Simulation summary

With RPBE//rev-vdW-DF2, we obtain for CHNH2* → NH2* + CH* on the Si-terminated ZrSi2(021) surface (c < a < b) (remark: not checked against measurements) a ΔE_rxn (species adsorbed separately) of -1.44 eV.
Calculations on the surface reaction Al(CH3CH(CH3)O)Cl2(ads) → AlCl2(ads) + CH3CH(CH3)O(ads) on Al-terminated γ-TiAl(110) with RPBE//rev-vdW-DF2 (remark: this method puts whole depositions too far uphill) yield a ΔE_rxn (species adsorbed separately) of 0.38 eV.
With HSE06-D3(BJ)//r2SCAN+rVV10, we obtain for the reaction H* + H* → H2(g) (recombinative desorption) at an adatom and the nearest rest atom (N-H and Al-H) on H-covered AlN(0001)-2×2 with N adatoms (periodic cell with a 1.00 nm² cross section) (remark: not checked against measurements) a ΔE_rxn (to separated products) of 3.02 eV, a reaction energy (to the adsorbed products, before desorption) of 2.81 eV and a ΔE_des (gaseous product) of 0.21 eV.
With ωB97M-V//r2SCAN+rVV10, we obtain for the reaction O-H* + Mo(NMe2)4 → O-Mo(NMe2)3* + HNMe2 (Mo(NMe2)4 = tetrakis(dimethylamido)molybdenum) on amorphous Al2O3 with 7.2 OH per 100 Å² of surface (lateral cell area: 1.11 nm²) (remark: not checked against measurements; a structure isn't fully relaxed; one patch of a glass that a learned potential made; the slab has a lower form) an energy change of reaction from isolated reactants to adsorbed products of -1.66 eV and an energy of desorption of the volatile product of 0.81 eV.
With r2SCAN+rVV10//rev-vdW-DF2, we obtain for the SiCl2I2* → SiCl2I* + I* step on the Si-terminated RhSi(011) slab (MnP prototype, axes b < a < c) (remark: not checked against measurements) a ΔE_rxn (species adsorbed separately) of -1.58 eV.
Calculations on the reaction Mo(C6H6)2 → Mo(C6H6)* + C6H6 on dimerized Si(100)-(2×1) surface saturated with one H atom per dimer atom (lateral cell area: 1.18 nm²) with optB88-vdW//r2SCAN+rVV10 (remark: not checked against measurements; a structure isn't fully relaxed; other bonds change too) yield an energy change of reaction from isolated reactants to adsorbed products of -0.22 eV and a ΔE_r for non-interacting reactants going to non-interacting products of 0.27 eV.
Calculations on the reaction Si-CH3 + HCl → Si-Cl + CH4 of one molecule with one Si-CH3 bond in Si27C18O45H54 supercell representing low-k OSG (SiCOH) with 2 terminal methyls per 3 Si (at a typical Si–C linkage of 1.84 Å, target Si bonded to 3 O and 1 C, leaving C to 3 H and 1 Si, with Si–C–X angles of 107°, 112° and 113°) with rev-vdW-DF2 on r2SCAN+rVV10 geometries (remark: the same calculation in r2SCAN+rVV10 missed its lab check on reaction energies; the glass is a bond-switching model) yield an energy of reaction (referenced to the free gas and pristine glass, with the byproduct desorbed to the gas phase, negative when favorable) of -0.99 eV.
Calculations on BHCl2* dissociation to BCl2* + H* at the (110) surface of molybdenum with optB88-vdW//rev-vdW-DF2 (remark: not checked against measurements) yield a ΔE_rxn (species adsorbed separately) of 0.11 eV.